Simulation summary

We ran r²SCAN + SOC on TaCoNi$_2$ [Pmmn, no. 59] and found that its μ$_{orb}$ of Ta (spins ∥ c) is 0.002 μB and its μ$_{orb}$ of Ta (spins ∥ b) is 0.001 μB.

We ran DFT-r2SCAN on the 197Au Mössbauer effect in Ni$_3$AuAl$_2$ [P4/mmm, no. 123] and found that its Au quadrupole splitting is -0.01 mm/s.